First-principles data

tetragonal (P42/nmc) ZrO2 with Y on 6.25% of the cation sites, Ge on 3.12% of the cation sites and compensating vacancies on 1.56% of the O sites, stress-free, one quasi-random Zr29Y2GeO63 cell | r2SCAN+rVV10 | ECN(O) 3.3 | average bond length of O 2.140 Å
surface dissociation step AlHCl* + * → AlCl* + H* on Al/Sc-terminated Al$_3$Sc(111) | harmonic transition-state theory on r2SCAN+rVV10//rev-vdW-DF2 (remark: the same calculation in rev-vdW-DF2 missed its lab check on barriers) | log10 of the rate constant of the forward reaction in s⁻¹ at 200 °C 10.0 | log10 of the rate constant of the forward reaction in s⁻¹ at 300 °C 10.6 | log10 of the rate constant of the forward reaction in s⁻¹ at 400 °C 11.0 | log₁₀(k_−1/s⁻¹), reverse step, per site with θ = 1 for each reacting adsorbate, T = 300 °C 8.1
acetylacetone (enol) adsorbed on bare bixbyite Y2O3(111), coverage 0.52 per nm², intact | r2SCAN+rVV10 (remark: at best metastable, as a reacted form is lower in r2SCAN+rVV10) | electronic adsorption energy ΔE$_{ads}$, exothermic negative -2.37 eV
hydrogenated amorphous SiC with 42 atomic percent hydrogen (simulated as Si$_{40}$C$_{44}$H$_{60}$), one CH4 molecule, site of lowest insertion energy in one supercell, nearest atom of the unperturbed glass 2.24 Å from its center, tightest contact H–H 2.03 Å | rev-vdW-DF2 on r2SCAN+rVV10 geometries (remark: not checked against measurements; the glass is a bond-switching model) | binding energy of the dissolved species in the host (free gas as zero, negative if bound) 0.19 eV
gaseous GaEt2, name: diethylgallium | ωB97M-V//ωB97X-D3(BJ) | Ga 4p contribution to the orbital occupied by the extra electron at the optimized anion geometry 37 % | Ga 4s contribution to the orbital occupied by the extra electron at the optimized anion geometry 27 % | C 2p contribution to the orbital occupied by the extra electron at the optimized anion geometry 18 % | H 1s contribution to the orbital occupied by the extra electron at the optimized anion geometry 6 % | C 2s contribution to the orbital occupied by the extra electron at the optimized anion geometry 4 % | fraction of the excess-electron orbital not spanned by the occupied free-atom shells at the anion equilibrium geometry 8 %
an isolated pair of neutral S and As atoms, lowest electronic state found, positive if the As end is positive | scalar-relativistic r2SCAN | dipole moment with the atoms 0.2 Å apart -0.14 D | dipole moment with the atoms 0.25 Å apart -2.01 D | dipole moment with the atoms 0.3 Å apart -3.31 D | dipole moment with the atoms 0.35 Å apart -2.74 D | dipole moment with the atoms 0.4 Å apart -1.75 D | dipole moment with the atoms 0.45 Å apart -1.98 D
gaseous Ru(OAc)2 | ωB97M-V//PBE0-D3(BJ) | multiplicity of the most stable spin state 3
+2 charged peroxide defect (self-trapped holes) in amorphous indium gallium zinc oxide (In:Ga:Zn = 1:3:2), localized within a few Å of an O site at the valence band maximum, originally coordinated by two Ga (1.84, 1.86 Å) and one Zn (1.97 Å), Fermi level at the CBM, referenced to the pristine film | HSE06 (remark: a learned potential made the glass; not checked against measurements, and a related check on crystals missed; one site in one model) | energy of formation for charge state +2 4.07 eV
amorphous Al2O3 with 7.2 F per nm², N atom (bonded to 2 H and N, and to Al of the surface) of intact adsorbed N2H4, coverage 0.90 per nm² | PBEsol ΔSCF on r2SCAN+rVV10 geometries (remark: its lab check passed, but had no case like this; one small patch, and a learned potential made the glass; the surface is metastable, as it has a lower form) | binding energy E$_b$ of the nitrogen 1s level with respect to the vacuum level of the surface without adsorbates (calibrated to one measured line) 408.29 eV
gas-phase dissociative electron attachment e⁻ + Hf(NMe2)(OH)3 → Hf(OH)3 + NMe2⁻ | r2SCAN-D4//ωB97X-D3(BJ) (remark: not checked against measurements) | thermochemical threshold at 0 K 3.33 eV
gas-phase reaction InH2(SiH3) → InH + SiH4 | ωB97M(2)//PBE0-D3(BJ) (remark: not checked against measurements) | reaction enthalpy at 298 K 21.6 kJ/mol
bare (10$\bar{1}$0) β-Si$_3$N$_4$, Cl atom (bonded to Si of the surface) of reacted AlMe2Cl (split into CH3Al (on N), CH3 (on Si) and Cl (on Si)), at a coverage of 0.76/nm² | PBEsol ΔSCF on r2SCAN+rVV10 geometries (remark: not checked against measurements; other products may be lower) | core-level Cl 2p3/2 binding-energy shift (relative to Cl bonded to Al in gaseous AlMe2Cl) 0.26 eV